crystal & symmetry & system & theory & result \\
\hline
SrCd3F8 & Pm-3m & at 8 GPa & GW (G0W0 from PBE) & theoretical band gap 6.5 eV \\
cubic SnSi3C4 & P-43m, #215 & -1.6% strain applied along the [111] axis & GW (G0W0 from PBE) & theoretical smallest direct gap 2.417 eV \\
BaBi2Pb & P4/mmm & - & BLYP & energy of formation -0.5 eV/atom \\
rhombohedral AlGaLu2O6 & R3, #146 & - & MACE-MPA-0 (machine-learned potential) & energy of formation -3.1 eV/atom \\